Relaxed structures from a DFT study of Ag at the Σ3 (111)[1-10] symmetric tilt grain boundary in fcc Rh

They can include metastable forms and reference structures, such as a clean host or a free molecule. Learned potentials proposed many of the starting structures, and made any amorphous part.

A periodic cell (1 Ag and 143 Rh atoms), relaxed in r2SCAN with the first 12 atoms held:
144
Lattice="8.0623 4.6548 0 -8.0623 4.6548 0 0 0 26.3366" pbc="T T T"
Rh -0.672 1.163 0
Rh 2.016 1.164 0
Rh -4.703 3.491 0
Rh -2.016 3.491 0
Rh 0.672 3.491 0
Rh 3.359 3.491 0
Rh 6.047 3.491 0
Rh -3.359 5.818 0
Rh -0.672 5.818 0
Rh 2.016 5.818 0
Rh 4.703 5.818 0
Rh 0.672 8.146 0
Rh 0.671 0.388 2.199
Rh -3.36 2.715 2.199
Rh -0.673 2.715 2.199
Rh 2.014 2.715 2.199
Rh 4.702 2.714 2.197
Rh -4.704 5.043 2.197
Rh -2.017 5.043 2.197
Rh 0.671 5.042 2.199
Rh 3.358 5.042 2.199
Rh 6.045 5.042 2.199
Rh -0.673 7.37 2.199
Rh 2.014 7.37 2.199
Rh -2.018 1.938 4.384
Rh 0.669 1.939 4.384
Rh 3.357 1.939 4.384
Rh -6.048 4.267 4.384
Rh -3.361 4.267 4.384
Rh -0.674 4.266 4.384
Rh 2.013 4.266 4.384
Rh 4.701 4.266 4.384
Rh 7.389 4.266 4.385
Rh -2.018 6.594 4.384
Rh 0.67 6.594 4.385
Rh 3.357 6.593 4.384
Rh -0.674 1.164 6.579
Rh 2.013 1.163 6.577
Rh -4.706 3.491 6.577
Rh -2.017 3.491 6.577
Rh 0.672 3.49 6.584
Rh 3.357 3.491 6.577
Rh 6.044 3.491 6.576
Rh -3.361 5.818 6.58
Rh -0.674 5.817 6.576
Rh 2.014 5.818 6.579
Rh 4.701 5.821 6.584
Rh 0.668 8.144 6.584
Rh 0.671 0.39 8.775
Rh -3.362 2.709 8.768
Rh -0.677 2.715 8.775
Rh 2.007 2.718 8.768
Rh 4.701 2.716 8.773
Rh -4.706 5.042 8.773
Rh -2.017 5.043 8.773
Rh 0.668 5.045 8.775
Rh 3.356 5.04 8.775
Rh 6.045 5.04 8.775
Rh -0.668 7.373 8.768
Rh 2.016 7.37 8.775
Rh 3.336 1.95 10.933
Rh -3.363 4.244 10.933
Rh -1.999 6.605 10.933
Rh -2.021 1.936 10.962
Rh 0.666 1.941 10.962
Rh -6.041 4.271 10.969
Rh -0.685 4.271 10.97
Rh 2.009 4.267 10.962
Rh 4.699 4.255 10.97
Rh 7.39 4.267 10.962
Rh 0.67 6.596 10.962
Rh 3.357 6.59 10.962
Rh -0.677 1.163 13.169
Rh 1.972 1.159 13.169
Rh -4.73 3.458 13.169
Rh -2 3.458 13.169
Rh 0.667 3.489 13.169
Rh 3.338 3.523 13.169
Rh 6.059 3.524 13.169
Ag -3.364 5.817 13.169
Rh -0.639 5.815 13.169
Rh 2.011 5.817 13.169
Rh 4.697 5.817 13.169
Rh 0.666 8.144 13.169
Rh -2.02 1.936 15.376
Rh 0.667 1.942 15.375
Rh 3.336 1.95 15.404
Rh -3.362 4.244 15.404
Rh -6.041 4.272 15.368
Rh -0.684 4.272 15.368
Rh 2.009 4.267 15.376
Rh 4.7 4.256 15.368
Rh 7.391 4.267 15.376
Rh -1.999 6.605 15.404
Rh 0.671 6.597 15.376
Rh 3.358 6.59 15.375
Rh 0.67 0.39 17.562
Rh -3.362 2.708 17.569
Rh -0.678 2.715 17.562
Rh 2.007 2.718 17.569
Rh 4.7 2.715 17.565
Rh -4.706 5.042 17.565
Rh -2.018 5.042 17.565
Rh 0.667 5.044 17.562
Rh 3.355 5.04 17.562
Rh 6.045 5.04 17.562
Rh -0.669 7.373 17.569
Rh 2.015 7.37 17.562
Rh -0.674 1.164 19.758
Rh 2.013 1.163 19.76
Rh -4.706 3.491 19.76
Rh -2.017 3.491 19.761
Rh 0.672 3.49 19.753
Rh 3.358 3.491 19.761
Rh 6.044 3.491 19.761
Rh -3.361 5.818 19.757
Rh -0.674 5.817 19.761
Rh 2.014 5.818 19.758
Rh 4.701 5.82 19.753
Rh 0.667 8.144 19.753
Rh -2.017 1.939 21.953
Rh 0.67 1.94 21.952
Rh 3.358 1.939 21.953
Rh -6.047 4.267 21.953
Rh -3.361 4.267 21.953
Rh -0.673 4.267 21.953
Rh 2.014 4.267 21.952
Rh 4.702 4.267 21.953
Rh 7.39 4.267 21.952
Rh -2.017 6.594 21.953
Rh 0.671 6.595 21.952
Rh 3.358 6.594 21.952
Rh 0.67 0.387 24.138
Rh -3.361 2.714 24.138
Rh -0.674 2.715 24.138
Rh 2.014 2.715 24.137
Rh 4.701 2.714 24.14
Rh -4.704 5.042 24.14
Rh -2.018 5.042 24.14
Rh 0.67 5.042 24.138
Rh 3.358 5.042 24.138
Rh 6.045 5.042 24.138
Rh -0.673 7.37 24.138
Rh 2.014 7.369 24.138

A periodic cell (1 Ag and 143 Rh atoms), relaxed in r2SCAN with the first 12 atoms held:
144
Lattice="8.0623 4.6548 0 -8.0623 4.6548 0 0 0 26.3366" pbc="T T T"
Rh -0.672 1.163 0
Rh 2.016 1.164 0
Rh -4.703 3.491 0
Rh -2.016 3.491 0
Rh 0.672 3.491 0
Rh 3.359 3.491 0
Rh 6.047 3.491 0
Rh -3.359 5.818 0
Rh -0.672 5.818 0
Rh 2.016 5.818 0
Rh 4.703 5.818 0
Rh 0.672 8.146 0
Rh 0.672 0.388 2.199
Rh -3.36 2.714 2.199
Rh -0.673 2.714 2.199
Rh 2.014 2.716 2.199
Rh 4.702 2.715 2.198
Rh -4.704 5.042 2.198
Rh -2.017 5.043 2.198
Rh 0.671 5.043 2.198
Rh 3.358 5.042 2.199
Rh 6.046 5.042 2.198
Rh -0.673 7.37 2.198
Rh 2.015 7.37 2.199
Rh -2.018 1.941 4.39
Rh 0.67 1.939 4.384
Rh 3.356 1.938 4.382
Rh -6.051 4.265 4.39
Rh -3.363 4.266 4.382
Rh -0.672 4.266 4.382
Rh 2.015 4.265 4.391
Rh 4.701 4.268 4.382
Rh 7.388 4.267 4.382
Rh -2.018 6.594 4.384
Rh 0.671 6.593 4.382
Rh 3.357 6.593 4.384
Rh -0.674 1.161 6.581
Rh 2.014 1.165 6.582
Rh -4.703 3.491 6.582
Rh -2.019 3.486 6.575
Rh 0.666 3.491 6.582
Rh 3.353 3.492 6.575
Rh 6.045 3.491 6.576
Rh -3.362 5.818 6.575
Rh -0.674 5.818 6.575
Rh 2.011 5.82 6.581
Rh 4.699 5.815 6.582
Rh 0.673 8.148 6.575
Rh 4.678 2.727 8.742
Rh -2.019 5.017 8.742
Rh -0.653 7.382 8.742
Rh 0.674 0.388 8.777
Rh -3.361 2.709 8.777
Rh -0.677 2.71 8.777
Rh 2.009 2.719 8.777
Rh -4.697 5.048 8.785
Rh 0.659 5.048 8.786
Rh 3.351 5.043 8.777
Rh 6.044 5.031 8.786
Rh 2.016 7.373 8.777
Rh -2.02 1.938 10.972
Rh 0.668 1.939 10.968
Rh 3.32 1.939 10.971
Rh -3.38 4.235 10.971
Rh -0.659 4.235 10.971
Rh -6.051 4.266 10.972
Rh 2.011 4.266 10.972
Rh 4.681 4.296 10.971
Rh 7.404 4.296 10.971
Ag -2.02 6.593 10.966
Rh 0.703 6.593 10.971
Rh 3.355 6.593 10.968
Rh -0.678 1.164 13.177
Rh 2.008 1.16 13.177
Rh -4.711 3.488 13.177
Rh -2.021 3.497 13.169
Rh 0.669 3.489 13.177
Rh 3.36 3.485 13.169
Rh 6.042 3.507 13.208
Rh -3.38 5.808 13.208
Rh -0.662 5.808 13.208
Rh 2.012 5.815 13.177
Rh 4.698 5.819 13.177
Rh 0.66 8.14 13.169
Rh -2.018 1.941 15.376
Rh 0.67 1.939 15.377
Rh 3.353 1.939 15.381
Rh -6.051 4.266 15.376
Rh -3.364 4.264 15.381
Rh -0.674 4.263 15.38
Rh 2.014 4.266 15.376
Rh 4.698 4.269 15.38
Rh 7.39 4.269 15.381
Rh -2.018 6.594 15.37
Rh 0.672 6.594 15.381
Rh 3.357 6.594 15.377
Rh 0.668 0.387 17.562
Rh -3.363 2.715 17.562
Rh -0.675 2.715 17.562
Rh 2.013 2.714 17.562
Rh 4.7 2.714 17.564
Rh -4.708 5.041 17.566
Rh -2.019 5.042 17.564
Rh 0.67 5.041 17.566
Rh 3.357 5.042 17.562
Rh 6.044 5.043 17.566
Rh -0.676 7.369 17.564
Rh 2.012 7.369 17.562
Rh -0.674 1.163 19.759
Rh 2.014 1.164 19.759
Rh -4.705 3.491 19.759
Rh -2.018 3.49 19.758
Rh 0.669 3.491 19.759
Rh 3.357 3.491 19.758
Rh 6.045 3.49 19.758
Rh -3.361 5.818 19.758
Rh -0.674 5.818 19.758
Rh 2.013 5.818 19.759
Rh 4.701 5.818 19.759
Rh 0.67 8.146 19.758
Rh -2.017 1.939 21.952
Rh 0.671 1.94 21.952
Rh 3.358 1.94 21.953
Rh -6.048 4.267 21.952
Rh -3.36 4.267 21.953
Rh -0.673 4.267 21.953
Rh 2.014 4.267 21.952
Rh 4.702 4.267 21.953
Rh 7.389 4.267 21.953
Rh -2.017 6.594 21.952
Rh 0.671 6.594 21.953
Rh 3.358 6.594 21.952
Rh 0.671 0.387 24.138
Rh -3.361 2.714 24.138
Rh -0.673 2.714 24.138
Rh 2.014 2.715 24.138
Rh 4.702 2.715 24.138
Rh -4.704 5.042 24.139
Rh -2.017 5.042 24.138
Rh 0.67 5.042 24.139
Rh 3.358 5.042 24.138
Rh 6.045 5.042 24.139
Rh -0.673 7.369 24.138
Rh 2.014 7.37 24.138

A slab (1 Ag and 143 Rh atoms, net moment 6.4 μB), relaxed in r2SCAN with the first 12 atoms held:
144
Lattice="8.0623 4.6548 0 -8.0623 4.6548 0 0 0 37.06" pbc="T T F"
Rh -0.671 1.163 19.633
Rh -4.702 3.491 19.633
Rh -2.015 3.491 19.633
Rh 0.672 3.491 19.633
Rh 3.36 3.491 19.633
Rh 6.047 3.491 19.633
Rh -6.046 5.818 19.633
Rh -3.359 5.818 19.633
Rh -0.671 5.818 19.633
Rh 2.016 5.818 19.633
Rh 4.704 5.818 19.633
Rh 0.672 8.146 19.633
Ag -3.366 5.814 6.116
Rh -0.679 1.159 6.511
Rh 1.965 1.153 6.514
Rh -1.996 3.45 6.515
Rh -4.737 3.452 6.514
Rh 0.669 3.484 6.511
Rh 3.334 3.528 6.515
Rh 6.059 3.526 6.514
Rh -0.635 5.81 6.514
Rh 2.009 5.814 6.511
Rh 4.696 5.819 6.511
Rh 0.66 8.139 6.512
Rh -3.364 4.278 8.647
Rh -4.695 6.584 8.647
Rh -2.032 6.584 8.647
Rh -2.026 1.935 8.672
Rh 0.671 1.943 8.671
Rh -6.041 4.27 8.661
Rh -0.685 4.27 8.661
Rh 2.007 4.259 8.672
Rh 4.699 4.253 8.661
Rh 0.665 6.597 8.672
Rh 3.362 6.591 8.671
Rh -0.672 8.914 8.672
Rh 0.67 0.389 10.841
Rh -3.364 2.71 10.847
Rh -0.68 2.713 10.841
Rh 2.01 2.713 10.847
Rh -4.705 5.041 10.837
Rh -2.02 5.041 10.837
Rh 0.666 5.044 10.842
Rh 3.353 5.036 10.841
Rh 6.045 5.036 10.842
Rh -3.363 7.366 10.837
Rh -0.674 7.369 10.848
Rh 2.016 7.367 10.841
Rh -0.675 1.161 13.048
Rh -4.708 3.49 13.048
Rh -2.018 3.49 13.048
Rh 0.673 3.486 13.039
Rh 3.358 3.488 13.048
Rh 6.041 3.488 13.048
Rh -6.049 5.814 13.048
Rh -3.363 5.816 13.04
Rh -0.677 5.814 13.048
Rh 2.012 5.816 13.048
Rh 4.699 5.821 13.039
Rh 0.664 8.141 13.04
Rh -2.018 1.938 15.242
Rh 0.67 1.938 15.242
Rh -6.05 4.264 15.242
Rh -3.361 4.266 15.244
Rh -0.673 4.264 15.242
Rh 2.014 4.264 15.242
Rh 4.701 4.266 15.242
Rh -4.704 6.592 15.244
Rh -2.019 6.592 15.244
Rh 0.669 6.592 15.243
Rh 3.357 6.593 15.242
Rh -0.675 8.919 15.242
Rh 0.671 0.387 17.431
Rh -3.36 2.714 17.431
Rh -0.673 2.714 17.43
Rh 2.014 2.714 17.431
Rh -4.704 5.042 17.433
Rh -2.017 5.042 17.433
Rh 0.671 5.041 17.43
Rh 3.358 5.042 17.43
Rh 6.046 5.041 17.43
Rh -3.36 7.368 17.433
Rh -0.673 7.369 17.432
Rh 2.015 7.369 17.431
Rh 0.672 0.387 21.835
Rh -3.359 2.715 21.836
Rh -0.672 2.715 21.835
Rh 2.016 2.715 21.836
Rh 4.703 2.715 21.835
Rh -4.703 5.042 21.835
Rh -2.015 5.042 21.835
Rh 0.672 5.042 21.835
Rh 3.359 5.042 21.835
Rh 6.047 5.042 21.835
Rh -0.672 7.37 21.836
Rh 2.016 7.37 21.835
Rh -2.016 1.939 24.023
Rh 0.671 1.939 24.023
Rh 3.359 1.938 24.023
Rh -6.047 4.266 24.023
Rh -3.36 4.266 24.023
Rh -0.672 4.266 24.023
Rh 2.015 4.266 24.023
Rh 4.702 4.266 24.023
Rh 7.39 4.266 24.023
Rh -2.016 6.593 24.023
Rh 0.671 6.593 24.023
Rh 3.359 6.593 24.023
Rh -0.674 1.162 26.23
Rh 2.014 1.162 26.23
Rh -4.705 3.489 26.23
Rh -2.017 3.489 26.23
Rh 0.67 3.489 26.229
Rh 3.357 3.489 26.23
Rh 6.045 3.489 26.23
Rh -3.361 5.817 26.229
Rh -0.674 5.817 26.23
Rh 2.014 5.817 26.23
Rh 4.701 5.817 26.229
Rh 0.67 8.144 26.23
Rh 0.671 0.387 28.408
Rh -3.36 2.714 28.408
Rh -0.673 2.714 28.408
Rh 2.014 2.714 28.408
Rh 4.702 2.714 28.408
Rh -4.704 5.041 28.408
Rh -2.017 5.041 28.408
Rh 0.671 5.041 28.408
Rh 3.358 5.041 28.408
Rh 6.046 5.041 28.408
Rh -0.673 7.369 28.408
Rh 2.014 7.369 28.408
Rh -2.019 1.937 30.561
Rh 0.668 1.937 30.561
Rh 3.356 1.937 30.561
Rh -6.05 4.264 30.561
Rh -3.363 4.264 30.561
Rh -0.675 4.264 30.561
Rh 2.012 4.264 30.561
Rh 4.7 4.264 30.561
Rh 7.387 4.264 30.561
Rh -2.019 6.592 30.561
Rh 0.669 6.592 30.561
Rh 3.356 6.592 30.561

A slab (1 Ag and 144 Rh atoms, net moment 4.1 μB), relaxed in r2SCAN with the first 12 atoms held:
145
Lattice="8.0623 4.6548 0 -8.0623 4.6548 0 0 0 37.06" pbc="T T F"
Rh -0.671 1.163 19.633
Rh -4.702 3.491 19.633
Rh -2.015 3.491 19.633
Rh 0.672 3.491 19.633
Rh 3.36 3.491 19.633
Rh 6.047 3.491 19.633
Rh -6.046 5.818 19.633
Rh -3.359 5.818 19.633
Rh -0.671 5.818 19.633
Rh 2.016 5.818 19.633
Rh 4.704 5.818 19.633
Rh 0.672 8.146 19.633
Rh -0.678 1.16 6.509
Rh 2.009 1.159 6.509
Rh -4.709 3.487 6.509
Rh -2.022 3.487 6.509
Rh 0.666 3.487 6.509
Rh 3.353 3.487 6.509
Rh 6.041 3.487 6.509
Rh -3.365 5.814 6.509
Rh -0.678 5.814 6.509
Rh 2.009 5.814 6.509
Rh 4.697 5.814 6.509
Rh 0.666 8.142 6.509
Rh -2.019 1.937 8.662
Rh 0.669 1.937 8.662
Rh 3.356 1.937 8.662
Rh -6.05 4.264 8.662
Rh -3.363 4.264 8.662
Rh -0.675 4.264 8.662
Rh 2.012 4.264 8.662
Rh 4.7 4.264 8.662
Rh 7.387 4.264 8.662
Rh -2.019 6.592 8.662
Rh 0.668 6.592 8.662
Rh 3.356 6.592 8.662
Rh 0.668 0.385 10.84
Rh -3.363 2.712 10.84
Rh -0.676 2.712 10.84
Rh 2.012 2.712 10.84
Rh 4.699 2.712 10.84
Rh -4.707 5.04 10.84
Rh -2.019 5.04 10.84
Rh 0.668 5.04 10.84
Rh 3.355 5.04 10.84
Rh 6.043 5.04 10.84
Rh -0.676 7.367 10.84
Rh 2.012 7.367 10.84
Rh -0.675 1.161 13.046
Rh 2.012 1.161 13.046
Rh -4.706 3.488 13.046
Rh -2.019 3.489 13.046
Rh 0.668 3.489 13.046
Rh 3.356 3.489 13.046
Rh 6.043 3.488 13.046
Rh -3.363 5.816 13.046
Rh -0.675 5.816 13.046
Rh 2.012 5.816 13.046
Rh 4.699 5.816 13.046
Rh 0.668 8.143 13.046
Rh -2.018 1.938 15.243
Rh 0.669 1.938 15.243
Rh 3.357 1.938 15.243
Rh -6.049 4.265 15.243
Rh -3.362 4.265 15.243
Rh -0.674 4.265 15.243
Rh 2.013 4.265 15.243
Rh 4.701 4.265 15.243
Rh 7.388 4.265 15.243
Rh -2.018 6.593 15.243
Rh 0.67 6.592 15.243
Rh 3.357 6.592 15.243
Rh 0.671 0.387 17.432
Rh -3.36 2.714 17.431
Rh -0.672 2.714 17.432
Rh 2.015 2.714 17.432
Rh 4.702 2.714 17.432
Rh -4.704 5.042 17.432
Rh -2.016 5.042 17.431
Rh 0.671 5.042 17.431
Rh 3.358 5.042 17.431
Rh 6.046 5.041 17.431
Rh -0.673 7.369 17.431
Rh 2.015 7.369 17.432
Rh 0.672 0.388 21.836
Rh -3.359 2.715 21.835
Rh -0.672 2.716 21.836
Rh 2.017 2.716 21.836
Rh 4.705 2.716 21.836
Rh -4.702 5.042 21.836
Rh -2.015 5.043 21.835
Rh 0.672 5.042 21.835
Rh 3.361 5.042 21.835
Rh 6.048 5.043 21.835
Rh -0.671 7.37 21.835
Rh 2.016 7.369 21.836
Rh -2.015 1.938 24.025
Rh 0.672 1.939 24.022
Rh 3.359 1.939 24.022
Rh -6.047 4.267 24.022
Rh -3.36 4.267 24.022
Rh -0.671 4.266 24.025
Rh 2.016 4.266 24.022
Rh 4.702 4.266 24.025
Rh 7.391 4.267 24.022
Rh -2.016 6.593 24.025
Rh 0.671 6.595 24.025
Rh 3.36 6.595 24.025
Rh -0.675 1.164 26.23
Rh 2.014 1.162 26.23
Rh -4.706 3.487 26.23
Rh -2.022 3.492 26.224
Rh 0.668 3.49 26.23
Rh 3.36 3.49 26.23
Rh 6.05 3.492 26.224
Rh -3.36 5.819 26.23
Rh -0.673 5.817 26.23
Rh 2.014 5.811 26.224
Rh 4.701 5.817 26.23
Rh 0.671 8.142 26.23
Rh 0.671 0.387 28.407
Rh -3.358 2.716 28.411
Rh -0.671 2.713 28.412
Rh 2.014 2.714 28.407
Rh 4.7 2.713 28.412
Rh -4.705 5.042 28.407
Rh -2.017 5.039 28.412
Rh 0.673 5.043 28.411
Rh 3.355 5.042 28.412
Rh 6.046 5.038 28.411
Rh -0.675 7.37 28.411
Rh 2.014 7.371 28.412
Rh -2.025 1.936 30.562
Rh 0.636 1.955 30.56
Rh 3.387 1.955 30.56
Rh -6.051 4.227 30.56
Rh -3.368 4.267 30.57
Rh -0.678 4.268 30.562
Rh 2.011 4.259 30.57
Rh 4.702 4.269 30.562
Rh 7.391 4.267 30.57
Rh -2.014 6.592 30.562
Rh 0.665 6.587 30.562
Rh 3.358 6.587 30.562
Ag 2.011 1.161 32.75

A slab (1 Ag and 144 Rh atoms, net moment 4.1 μB), relaxed in r2SCAN with the first 12 atoms held:
145
Lattice="8.0623 4.6548 0 -8.0623 4.6548 0 0 0 37.06" pbc="T T F"
Rh -0.671 1.163 19.633
Rh -4.702 3.491 19.633
Rh -2.015 3.491 19.633
Rh 0.672 3.491 19.633
Rh 3.36 3.491 19.633
Rh 6.047 3.491 19.633
Rh -6.046 5.818 19.633
Rh -3.359 5.818 19.633
Rh -0.671 5.818 19.633
Rh 2.016 5.818 19.633
Rh 4.704 5.818 19.633
Rh 0.672 8.146 19.633
Rh -0.678 1.16 6.509
Rh 2.009 1.16 6.509
Rh -4.709 3.487 6.509
Rh -2.022 3.487 6.509
Rh 0.666 3.487 6.509
Rh 3.353 3.487 6.509
Rh 6.041 3.487 6.509
Rh -3.365 5.814 6.509
Rh -0.678 5.814 6.509
Rh 2.009 5.814 6.509
Rh 4.697 5.814 6.509
Rh 0.666 8.142 6.509
Rh -2.019 1.937 8.662
Rh 0.668 1.937 8.662
Rh 3.356 1.937 8.662
Rh -6.05 4.264 8.662
Rh -3.363 4.264 8.662
Rh -0.675 4.264 8.662
Rh 2.012 4.264 8.662
Rh 4.7 4.264 8.662
Rh 7.387 4.264 8.662
Rh -2.019 6.592 8.662
Rh 0.669 6.592 8.662
Rh 3.356 6.592 8.662
Rh 0.668 0.385 10.84
Rh -3.363 2.713 10.84
Rh -0.676 2.712 10.84
Rh 2.012 2.712 10.84
Rh 4.699 2.713 10.84
Rh -4.707 5.04 10.84
Rh -2.019 5.04 10.84
Rh 0.668 5.04 10.84
Rh 3.355 5.04 10.84
Rh 6.043 5.04 10.84
Rh -0.676 7.367 10.84
Rh 2.012 7.367 10.84
Rh -0.675 1.161 13.046
Rh 2.012 1.161 13.046
Rh -4.706 3.489 13.046
Rh -2.019 3.489 13.046
Rh 0.668 3.489 13.046
Rh 3.356 3.489 13.046
Rh 6.043 3.489 13.046
Rh -3.363 5.816 13.046
Rh -0.675 5.816 13.046
Rh 2.012 5.816 13.046
Rh 4.699 5.816 13.046
Rh 0.668 8.143 13.046
Rh -2.018 1.938 15.242
Rh 0.67 1.938 15.243
Rh 3.357 1.938 15.242
Rh -6.049 4.265 15.243
Rh -3.362 4.265 15.243
Rh -0.674 4.265 15.243
Rh 2.013 4.265 15.243
Rh 4.701 4.265 15.243
Rh 7.388 4.265 15.243
Rh -2.018 6.592 15.243
Rh 0.669 6.592 15.242
Rh 3.357 6.593 15.243
Rh 0.671 0.387 17.432
Rh -3.36 2.714 17.431
Rh -0.673 2.714 17.432
Rh 2.014 2.714 17.432
Rh 4.702 2.714 17.431
Rh -4.704 5.041 17.432
Rh -2.016 5.042 17.431
Rh 0.671 5.042 17.431
Rh 3.358 5.042 17.431
Rh 6.046 5.041 17.431
Rh -0.673 7.369 17.432
Rh 2.015 7.369 17.432
Rh 0.673 0.388 21.836
Rh -3.359 2.716 21.834
Rh -0.671 2.715 21.836
Rh 2.017 2.715 21.836
Rh 4.704 2.716 21.834
Rh -4.702 5.043 21.836
Rh -2.015 5.043 21.834
Rh 0.673 5.042 21.834
Rh 3.36 5.043 21.834
Rh 6.047 5.043 21.836
Rh -0.671 7.37 21.836
Rh 2.017 7.37 21.836
Rh -2.014 1.938 24.023
Rh 0.672 1.938 24.023
Rh 3.358 1.938 24.023
Rh -6.047 4.267 24.023
Rh -3.359 4.266 24.024
Rh -0.672 4.267 24.024
Rh 2.015 4.267 24.024
Rh 4.703 4.266 24.024
Rh 7.391 4.266 24.023
Rh -2.016 6.594 24.024
Rh 0.672 6.595 24.023
Rh 3.36 6.594 24.024
Rh -0.675 1.163 26.231
Rh 2.015 1.163 26.231
Rh -4.705 3.49 26.232
Rh -2.02 3.491 26.226
Rh 0.67 3.489 26.232
Rh 3.36 3.491 26.226
Rh 6.045 3.49 26.231
Rh -3.358 5.818 26.226
Rh -0.674 5.814 26.226
Rh 2.014 5.814 26.226
Rh 4.698 5.819 26.226
Rh 0.67 8.142 26.231
Rh 0.67 0.386 28.411
Rh -3.356 2.711 28.412
Rh -0.672 2.715 28.409
Rh 2.013 2.715 28.409
Rh 4.697 2.711 28.412
Rh -4.704 5.04 28.409
Rh -2.017 5.041 28.41
Rh 0.671 5.047 28.412
Rh 3.358 5.041 28.41
Rh 6.045 5.039 28.409
Rh -0.675 7.369 28.409
Rh 2.016 7.369 28.409
Rh -2.02 1.937 30.566
Rh 3.356 1.937 30.566
Rh 0.668 1.967 30.562
Rh -6.025 4.249 30.562
Rh 7.36 4.249 30.562
Rh -3.36 4.269 30.562
Rh -0.682 4.264 30.562
Rh 2.017 4.264 30.562
Rh 4.696 4.268 30.563
Rh -2.018 6.586 30.563
Rh 0.668 6.591 30.566
Rh 3.353 6.586 30.562
Ag 0.668 0.385 32.763
